[r2SCAN+rVV10] Tl2CuVSe4 (10-2) [No. 13]: E_surf = 0.23 J m⁻²
[r²SCAN] Ca18Mg5PtO24 [P-1], (001) surface: E_surf = 1.09 J m⁻²
[r²SCAN] Zr5Al2C3 (0001) [No. 166]: E_surf = 1.88 J m⁻²
[r²SCAN] Fe3Pt [Pm-3n], (211) surface: E_surf = 2.29 J m⁻²